First-principles data

According to HSE06@PBE, tetragonal Al$_4$GaP$_5$ (1 0 0) [I$\bar{4}$, #82] (8.7 Å thick film) has a calculated smallest direct gap of 1.633 eV.

Measurements on SiO2 (amorphous, fused silica) find a band gap of 9.0 eV (298 K). At the PBE0@PBE level, low cristobalite (silicon dioxide) shows a calculated widest DOS gap near the Fermi level E$_F$ of 8.173 eV and a calculated HOMO-LUMO gap of 8.173 eV.

At the AM05 level, a thin (001)-oriented layer of zinc diphosphide (thickness ~14 Å, Sb replacing the outermost P atoms) shows a valence band maximum below the vacuum level of 4.07 eV.

According to PET-MAD-S 1.6 (machine-learned potential), a neutral V$_{Ta}$ center (site 3 of 4) in hexagonal NbTa$_5$N$_6$ [P$\bar{6}$, #174] (36-atom cell, μ$_i$ = μ$_i$(pure element)) has a defect formation enthalpy ΔH$_f$ of 3.48 eV.

According to DFT (PBEsol), a neutral S-on-Se antisite in Ge2SSe [Cm] (36-atom cell) has an average outward relaxation of the first-neighbor shell around the defect of -0.046 angstrom and a maximum host-atom displacement of 0.098 angstrom.

Measurements on SnO (P4/nmm) find an electron affinity of 3.8 eV (printed film about 4 nm thick, UPS). At the HSE06@PBE level, a sheet of SnO [Pbcm] (2 layers) shows a conduction band minimum below the vacuum level of 2.86 eV.

According to DFT (PBE), zinc blende beryllium telluride (1 1 0) (6.0 Å thick film) has a valence band maximum below the vacuum level of 5.40 eV.

According to PBE+D3(BJ), an isolated sheet of monoclinic Ga$_2$AlLi$_3$S$_6$ [C2, #5] (3 ML) has a valence band maximum below the vacuum level of 6.73 eV.

According to r2SCAN meta-GGA, a Si$_{As}$ center (5-fold site) in orthorhombic ZrHfAs$_3$Se [Cmm2, #35] (at a (110) biaxial strain of +3% (ordered structure's axes), site fraction 1/12) (remark: doubtful: it includes the strain energy of another functional's geometry) has a substitution energy of 1.69 eV.

According to PET-MAD-S 1.6 (machine-learned potential), a neutral V$_{Ge}$ center (site 1 of 7) in trigonal Ge$_7$Si [P3m1, #156] (Si-rich environment, 32 atoms per supercell) has a defect formation enthalpy ΔH$_f$ of 2.79 eV.

At the PET-OMat-S+D3(BJ) (machine-learned potential) level, a neutral Ga$_{Se}$ center (site 1 of 3) in trigonal GaIn$_3$Se$_3$S [P3m1, #156] (32-atom cell, μ$_i$ = μ$_i$(pure element)) shows a defect formation enthalpy ΔH$_f$ of 2.65 eV.

According to PET-OMat-S+D3(BJ) (machine-learned potential), an isolated sheet of ZrHf$_3$Se$_6$S$_2$ has a formation energy per atom of -1.33 eV atom⁻¹.

At the DFT (PBEsol) level, an O$_{N}$ center (site 1 of 3) in triclinic Zr$_3$CN$_2$ [P$\bar{1}$, #2] (substituted fraction x = 1/8) shows an a-axis lattice constant of 3.249 angstrom, a lattice parameter b of 5.631 angstrom, a c lattice constant of 8.581 angstrom, a mean dopant-site bond length (CN = 6) of 2.347 angstrom and an atomic volume change ΔΩ/Ω$_0$ of 0.024 %.

At the PET-OMAD-S (machine-learned potential) level, B2 ruthenium monosilicide (1 1 0) (10.3 Å thick film) shows a surface energy per unit area of 1.78 J/m^2.

Experiment gives Mo (Im-3m) a mean surface energy of 1.96 J/m² (solid-vapor, at the melting point). At the revPBE level, the (111) surface of Mo [Im-3m] (9.9 Å film) (remark: doubtful: it includes the strain energy of another functional's geometry) shows a surface energy per unit area of 2.85 J/m^2.

At the DFT (PBEsol) level, tetragonal NiCo$_2$Si$_6$ (1 0 0) [I4/mmm, #139] (3.8 Å thick film) shows a surface energy per unit area of 1.80 J/m^2.

At the DFT (PBEsol) level, monoclinic Mg$_3$Al$_3$In$_2$ScO$_{12}$ [Cm, #8] shows a cell volume per atom of 11.1 Å³ per atom.

According to revPBE+D3(BJ), Sn substituting for Ga (site 1 of 6) in In2Ga6Te3Se5 [P3m1] (5.56% Sn) (remark: doubtful) has a total spin moment per cell of 0.273 Bohr magnetons and a largest atomic spin magnetic moment of 0.056 Bohr magnetons.

According to r2SCAN+rVV10, trigonal ZrHf$_2$C$_3$ (10$\bar{1}$0) [P$\bar{3}$m1, #164] (5.7 Å thick film) (remark: doubtful: it includes the strain energy of another functional's geometry) has a surface energy per unit area of 4.42 J/m^2.

According to DFT (PBE), a neutral Zn$_{Si}$ center in kesterite-type copper zinc silicon selenide (32-atom cell, μ$_i$ = μ$_i$(pure element)) (remark: doubtful: it includes the strain energy of another functional's geometry) has a defect formation enthalpy ΔH$_f$ of 0.28 eV.

At the DFT (PBEsol) level, a neutral V$_{Pb}$ center in orthorhombic NbPb$_2$ScO$_6$ [Amm2, #38] (30-site supercell) shows an average outward relaxation of the first-neighbor shell around the defect of 0.239 angstrom and a maximum host-atom displacement of 0.673 angstrom.

According to B3LYP, a neutral S$_{Sn}$ center in trigonal SnZrS$_3$Se [P3m1, #156] (24-site supercell) has a calculated widest DOS gap near the Fermi level E$_F$ of 1.666 eV and a calculated HOMO-LUMO gap of 1.666 eV.

At the PW91 level, pyrite-type nickel diarsenide [Pa$\bar{3}$, #205] shows a density of electronic states g(E) within roughly 0.4 eV on either side of the Fermi level of 0.307 states/eV per atom.

At the PET-MAD-S 1.6 (machine-learned potential) level, hexagonal InMo$_3$Se$_3$ (0001) [P6$_3$/m, #176] (11.2 Å thick film) shows a surface energy per unit area of 0.96 J/m^2.